Calculated properties

r2SCAN+rVV10 gives a loss peak (mostly the O-H stretch of OH bonded to Si; the higher in wavenumber of 2 such) in the infrared difference spectrum (after less before, reacting groups only, field normal to the surface, 20 cm-1 line width) of the step O-H* + SiCl4 → O-SiCl3* + HCl on OH-terminated amorphous SiO2 (4.1 OH nm⁻²) (lateral cell size 1.5 nm²) (remark: not checked against measurements; one small patch, and a learned potential made the glass; the product may have lower forms) an infrared intensity lost (per cell, as that of one line of the same height) of 60 km/mol.
ωB97M-V/SMD//B3LYP-D4 with no outer waters predicts that the aqueous equilibrium [Cr(NH3)(H2O)5]³⁺ + NH3 ⇌ [Cr(NH3)2(H2O)4]³⁺ + H2O (remark: this method missed its lab check; the method's mean absolute error on like measurements is 8.1 log units) has a log10 of the binding constant at 25 °C of 7.1 and a standard Gibbs energy of reaction at 25 °C of -40.3 kJ/mol.
B2GP-PLYP-D3(BJ)//ωB97X-D3(BJ) gives the gas-phase dissociative electron attachment e⁻ + ZrCl3(acac) → ZrCl3 + acac⁻ (acac: acetylacetonato) (remark: not checked against measurements) a thermochemical threshold energy at 0 K of 2.57 eV.
harmonic transition-state theory on rev-vdW-DF2 gives the reaction NH3* → NH2* + H* on Mo(110) precovered with 12.5 CO per nm² (1.12 nm² cell) (remark: this method missed its lab check on clean surfaces' barriers; any barrier to entering the layer is left out) a log10 of the reaction probability per collision from the gas (300 °C, if the layer doesn't block it) of -4.3.
scalar-relativistic MP2 predicts that a two-atom system of uncharged I and Pt in free space (lowest electronic state found, classical scattering, repulsive part of the potential, vs. center-of-mass energy) (remark: not checked against measurements; less sure, as one determinant describes the pair poorly) has a momentum-transfer cross section (at 3000 eV) of 1.26 Å².
RPBE//rev-vdW-DF2 predicts that SiN(CH3)2 adsorbed on Si-terminated PtSi(011) (axes b < a < c) (remark: the same calculation in rev-vdW-DF2 missed its lab check) has a formation energy (against CH4(g), NH3(g), SiH4(g) and H2(g)) of 1.99 eV.
PBEsol on HSE06 geometries gives an antimony–vacancy defect pair (Sb_Si–V_Si) in diamond cubic silicon [Fd-3m] (charge 0, spin 1/2, about Cs symmetry, nucleus: Si with 4 Si at 2.36 Å, 3.83 Å from the atom with the most spin) (remark: the ground state is unsure) a net spin on the atom (in its Voronoi cell) of 0.036 electrons.
r2SCAN-D4//ωB97X-D3(BJ) gives the gas-phase dissociative ionization e⁻ + Ga(vinyl)3 → Ga(vinyl)2 + C2H3⁺ + 2 e⁻ (remark: not checked against measurements) a thermochemical threshold energy at 0 K of 12.14 eV.
r2SCAN ΔSCF on r2SCAN+rVV10 geometries gives a surface Hf atom (bonded to 5 O, and to O of the adsorbate; 0.9 Å below the adsorbate-free surface's top heavy atom; one of 2 alike) beside reacted EtOH (split into C2H5O (on Hf) and H (on O)) on clean (001) face of HfO2 in the monoclinic phase (surface concentration Γ = 0.95 nm⁻²) (remark: its lab check passed, but had no case like this; the surface is metastable, as it has a lower form; other products may be lower; less sure for a transition metal in a compound) a core-level Hf 4f7/2 binding-energy shift (relative to the substrate's own line) of 0.04 eV, an initial-state part of the Hf 4f7/2 shift (relative to the substrate's own line) of -0.10 eV and a final-state (screening) part of the Hf 4f7/2 shift (relative to the substrate's own line) of 0.14 eV.
HISS predicts that an O vacancy near the interface of SiO2 on the polar faces of GaN (3.6 Å into amorphous SiO2 from interface 1 (Ga face, (0001), of GaN), site bonded to 2 Si, EF at the GaN VBM, relative to O2 molecules) (remark: one site in one model; not checked against measurements) has a formation energy (charge 0) of 6.51 eV.
a mean-field microkinetic model on optB88-vdW//rev-vdW-DF2 (worse than guessing on published processes) gives the Ru(butadiene)(ethylbenzene)/N2O thermal ALD process for Ru on Ru(0001) (doses: 10 Pa for 2 s then 100 Pa for 10 s, with 5 s purges, PhEt: ethylbenzene) (remark: this model missed its lab check; the precursor already loosens a ligand as it lands; the model has no sink for the precursor's carbon, so any that stays limits growth; no growth of Ru, with solid C favoured; that may be false, as this functional puts deposition too far uphill) a net Ru growth per cycle (100 °C) of 0.00 atoms/nm² and a net Ru growth per cycle (200 °C) of 0.00 atoms/nm².
transition-state theory on r2SCAN+rVV10 gives MoO2Cl2 adsorbed on a full inhibitor layer of (dimethylamino)trimethylsilane (bound by SiMe3(NMe2) → SiC5H14N* + ½ H2; 1.8 per nm²), less one molecule per cell, on bare Pt(111) (1.67 nm² cell) (remark: not checked against measurements; with estimated vibrations) a Arrhenius activation energy of molecular desorption (400 °C) of 1.57 eV, a log10 of the prefactor of molecular desorption in s⁻¹ (400 °C) of 17.4, a log10 of the rate constant of molecular desorption in s⁻¹ (250 °C) of 2.3, a log10 of the rate constant of molecular desorption in s⁻¹ (400 °C) of 5.6 and a log10 of the rate constant of molecular desorption in s⁻¹ (550 °C) of 7.8.
RPA@PBEsol//r2SCAN+rVV10 predicts that SiMe3(NMe2) adsorbed on TiN(111), with a full layer of O in the places of the next N (molecular adsorbate, areal density 1.08 nm⁻²) (remark: not checked against measurements; an idealized termination; a bond of the surface opens) has an adsorption energy (negative if bound) of -1.13 eV.
HISS + transition-state theory with r2SCAN prefactors gives hydrogen interstitial defect in a-In-Ga-O, In/Ga = 1/1 (averaged across samples) (remark: a learned potential made the glass; the activation energy is too high, to judge by measurements) an activation energy of the defect's diffusivity (charge +1, 100 to 400 °C) of 1.56 eV.
r2SCAN meta-GGA predicts that the Σ83 (735)[11-2] symmetric tilt grain boundary in CsCl-type RhAl (remark: not checked against measurements) has a work of separation of 3.05 J/m².
r2SCAN+rVV10 predicts that a Pca2_1 Hf0.5Zr0.5O2 (101) slab in vacuum (8 cation layers) (polar axis: c, cation order: alternating Hf/Zr planes, biaxial strain: +1.5%, adsorbates: none) (remark: not checked against measurements; it may have no barrier to the lower form; only metastable) has a mean bond length of O bound to 2 cations (at the polarization's positive face) of 2.01 Å, a mean Bader charge of O bound to 2 cations (at the polarization's positive face) of -1.25 e, a mean bond length of O bound to 3 cations (at the polarization's positive face) of 2.15 Å and a mean Bader charge of O bound to 3 cations (at the polarization's positive face) of -1.32 e.
a mean-field microkinetic model on optB88-vdW//rev-vdW-DF2 (worse than guessing on published processes) predicts that thermal ALD of rhodium films on Rh(111) from RhH(PF3)4, with O3 as the second reactant (doses: 10 Pa for 2 s then 100 Pa for 10 s, with 5 s purges) (remark: this model missed its lab check) has a lowest temperature of the ALD window (scanned from 50 to 400 °C) of 50 °C and a highest temperature of the ALD window (scanned from 50 to 400 °C) of 50 °C.
HSE06 hybrid DFT gives an interstitial O2 molecule in amorphous InGaZnO4 (cooled at 3 K/ps) (Fermi level at the conduction band minimum, against O2 gas) (remark: a learned potential made the glass; not checked against measurements, and a related check on crystals missed; without dispersion) a standard deviation over sites beside voids of the formation energy (charge 0) of 0.20 eV, a standard deviation over sites beside voids of the formation energy (charge -1) of 0.21 eV and a standard deviation over sites beside voids of the formation energy (charge -2) of 0.30 eV.
ωB97X-D3(BJ) predicts that gaseous YCl2(OiPr) (name: dichloro(isopropoxo)yttrium) has a Hirshfeld charge on the Y atom of 0.89 e, a Hirshfeld charge on each Cl atom of -0.33 e and a Hirshfeld charge on the isopropoxo ligand of -0.24 e.
G0W0 from r2SCAN + r2SCAN relaxation energies predicts that a boron-for-oxygen substitution (B_O) in C-type dysprosium oxide (remark: the host's gap may be too narrow; the carriers probably lie mostly on the host's atoms; not converged with the cell's size; not checked against measurements; 4f levels left out) has a transition level above valence band (+3/+2) of 3.74 eV.
harmonic transition-state theory on rev-vdW-DF2 predicts that the reaction SiI3* → SiI2* + I* on Si-terminated ZrSi2(021) (axes c < a < b) (remark: this method missed its lab check on barriers; no saddle, as the path falls straight to the products) has a log10 of the forward rate constant in s⁻¹ (200 °C) of 13.0, a log10 of the forward rate constant in s⁻¹ (300 °C) of 12.9, a log10 of the forward rate constant in s⁻¹ (400 °C) of 12.9 and a log10 of the backward rate constant in s⁻¹ (300 °C, per site at unit coverages) of 4.7.
ωB97M-V//ωB97X-D3(BJ) predicts that the ionizing collision of an electron with a free InF2Cl molecule producing InFCl + F⁺ + 2e (remark: not checked against measurements) has a thermochemical threshold energy at 0 K of 21.86 eV.
PBE0-D3(BJ) predicts that gaseous SnH2(NH3) has a dipole moment of 4.60 D, a HOMO energy of -5.60 eV, a calculated HOMO-LUMO gap of 4.38 eV, a zero-point energy of 130.8 kJ/mol, a standard entropy at 298 K of 298 J/(mol K) and a harmonic wavenumber of the strongest infrared band of 1680 cm-1.
LDA on r2SCAN+rVV10 geometries predicts that a vacancy of Zn at the 180° domain wall on (21-30) in wurtzite ZnO (an IDB* with a kink every 2½ cells, whose step moves those kinks, charge -2, one defect per 89 Å² of wall) (remark: not checked against measurements) has a barrier for the same area of wall without the defect of 0.524 eV.
DFT-LDA gives polar orthorhombic (Pca21) Hf0.5Zr0.5O2 with Er on 6.25% of the cation sites and compensating vacancies on 1.56% of the O sites ((111) film at +2% biaxial strain, one quasi-random Hf15Zr15Er2O63 cell, single domain, axis 1 the long one and 3 along the polarization as counted from fluorite) (remark: not checked against measurements) a piezoelectric constant e33 of -1.22 C/m², a piezoelectric constant e31 of -1.29 C/m², a piezoelectric constant e32 of -1.55 C/m², a piezoelectric constant e15 of -0.14 C/m² and a piezoelectric constant e24 of 0.81 C/m².
r2SCAN meta-GGA predicts that oxygen vacancy with incorporated nitrogen near the interface between amorphous Al2O3 and the amorphous SiO2 beneath it (a-Al2O3 side of interface 1, d = 1.2 Å) (remark: one site in one model; includes a wider rearrangement of the stack; not checked against measurements) has a binding energy (positive if bound) relative to a free N atom (charge +1 before and after) of 4.65 eV.
PBEsol (partly with r2SCAN force constants) + T-matrix and Boltzmann transport gives an iron-for-aluminum substitution (Fe_Al) in zinc-blende aluminum arsenide [F-43m] (neutral defect with 5 unpaired electrons) (remark: the same calculation in r2SCAN missed its lab check; leaves out scattering by the defect's spin or reorientation) a threshold defect concentration (lowering the lattice thermal conductivity at 300 K by 10%) of 1.3e+19 cm⁻³ and a threshold defect concentration (lowering the lattice thermal conductivity at 300 K by 50%) of 1.8e+20 cm⁻³.
r2SCAN meta-GGA predicts that wurtzite-type AlN with lanthanum substituted on 16.7% of the cation sites ((0001) film, εxx = εyy = +2%, single SQS cell (Al40La8N48), single ferroelectric domain) (remark: not checked against measurements) has a piezoelectric constant e33 of 1.44 C/m², a piezoelectric constant e31 of -0.45 C/m², a piezoelectric constant e15 of -0.41 C/m² and a piezoelectric constant e31,f of a clamped film of -0.96 C/m².
DFT (PBEsol) predicts that interstitial O in a stack of amorphous HfO2 between W(110) electrodes with 6.2 more O per nm² (1.3 Å from the electrode's outer plane at interface 1, 8.8×10¹³ per cm²) (remark: one site in one model) has a number of Bader electrons that the electrode gains from the defect of -0.94 and a Bader charge of the O atom of -1.09 e.
r2SCAN-D4//ωB97X-D3(BJ) gives gaseous TiClI (name: chloroiodotitanium) (remark: not checked against measurements; a ground state's spin is unsure; probably a little low, as the bonds to iodine come out too short) an anion vertical detachment energy of 1.76 eV.
B2GP-PLYP-D3(BJ)//ωB97X-D3(BJ) gives the gas-phase ion-pair formation e⁻ + nBuSH → CH3CH2CH2CHSH⁺ + H⁻ + e⁻ (parent molecule: 1-butanethiol) (remark: not checked against measurements) a thermochemical threshold energy at 0 K of 10.04 eV.
LAK on r2SCAN geometries predicts that an O atom (bonded to 1 In and 3 Zn at 2.00 to 2.19 Å) in amorphous oxide with a metal composition of In:Ga:Zn = 1:1:4 (pristine, quenched model 2) (remark: such values missed their lab check; a learned potential made the glass) has a quadrupole coupling C_Q of ¹⁷O of 2.06 MHz.